First-principles data

[DFT-HSE06] Y₃PTe₂ in P3̄m1, trigonal, (101̄0)-oriented surface, slab thickness = 10.7 Å: calculated E_g = 0.00 eV